Crystal, Space group, Case, Method, Remark, Formation energy [eV]
monoclinic scandium indium nitride (Sc₅InN₆), #10, "Va_N[0] (site 3 of 4), 24-atom cell, from the pure elements", DFT-PBE, -, 3.65
ZrScHg6, P-6m2, "neutral Zr-on-Hg antisite (site 1 of 2), 24-atom cell, from the pure elements", DFT-r2SCAN, -, 0.16
Ba3CdF8, Pm, "neutral F vacancy (site 6 of 8), 24-atom cell, from the pure elements", DFT-PBEsol, -, 5.59
trigonal zirconium titanium nitride (ZrTi₂N₃), #164, "Va_N[0] (next to 3 Ti and 3 Zr), 24-atom cell, from the pure elements", DFT-PBEsol, -, 3.21
Ta2VC3, P-3m1, "neutral H interstitial, 24-atom cell, from the pure elements", DFT-PBE, -, 1.14
Cd5S3Se2, Cm, "neutral S interstitial, 30-atom cell, from the pure elements", DFT-PBE, -, 1.39
cubic YSn₃, -, "Snᵢ[0], 32-atom cell, Y-rich", DFT-PBE, doubtful: it includes the strain energy of another functional's geometry, 3.91
trigonal selenium, #152, "Liᵢ[0], 27-atom cell, from the pure elements", RPBE+D3, doubtful: it includes the strain energy of another functional's geometry, -0.38
trigonal Al2 As2 Ga1 P1, #156, "Pᵢ[0], 24-atom cell, from the pure elements", DFT-r2SCAN, doubtful: it includes the strain energy of another functional's geometry, 3.40
Ga5BAs6, P3m1, "neutral Li interstitial, 48-atom cell, from the pure elements", DFT-PBEsol, -, -0.40
tetragonal Ge2 Hf1 O8 Zr1, #119, "Va_Ge[0] (site 2 of 2), 36-atom cell, from the pure elements", DFT-PBEsol, -, 11.58
Zn3TeO6, R3, "neutral Zn vacancy (site 3 of 3), 40-atom cell, from the pure elements", DFT-PBEsol, -, 5.39
monoclinic zirconium vanadium selenide (ZrVSe₄), #7, "neutral interstitial vanadium, 24-atom cell, from the pure elements", DFT-PBEsol, -, -0.57
rhombohedral CaAg₄Bi₂ intermetallic, #166, "Biᵢ[0], 28-atom cell, from the pure elements", DFT-PBE, -, 1.49
beta-silicon nitride, #176, "Va_N[0] (site 2 of 2), 28-atom cell, N-rich", DFT-PBEsol, -, 5.84
zincblende tantalum carbide, -, "Fᵢ[0], 32-atom cell, C-rich", PET-MAD-S 1.6 (machine-learned potential), -, -1.55
2H-tungsten diselenide, -, "Va_Se[0], under +0.8% of biaxial strain in the (0001) plane, 24-atom cell, Se-rich", PBE+D3(BJ), -, 3.34
Mg2SnGeO6, R3, "neutral Sn-on-Ge antisite, 40-atom cell, from the pure elements", PBE+D3, doubtful: it includes the strain energy of another functional's geometry, 0.46
orthorhombic niobium tungsten molybdenum silicide (NbWMoSi₆), #42, "Oᵢ[0], 27-atom cell, from the pure elements", DFT-PBEsol, -, 0.20
triclinic Al2 As1 B1 Ga3 Sb5, #1, "Bᵢ[0], 24-atom cell, from the pure elements", SevenNet-0+D3(BJ) (machine-learned potential), -, 1.36
WMoS3Se, P3m1, "neutral Mo vacancy, 24-atom cell, from the pure elements", vdW-DF, doubtful: it includes the strain energy of another functional's geometry, 4.73
WMo3Te8, Imm2, "neutral Te vacancy (site 3 of 4), 24-atom cell, from the pure elements", SCAN, doubtful: it includes the strain energy of another functional's geometry, 2.90
trigonal cadmium mercury sulfide (Cd₂HgS₃), #156, "Va_S[0] (next to 4 Cd), under -1% of biaxial strain in the (0001) plane ({111} on the underlying cubic axes), 24-atom cell, from the pure elements", PBEsol+D3, doubtful: it includes the strain energy of another functional's geometry, 3.58
TiSnSe4, P3m1, "neutral Se-on-Sn antisite, 24-atom cell, from the pure elements", optB88-vdW, doubtful: it includes the strain energy of another functional's geometry, 1.26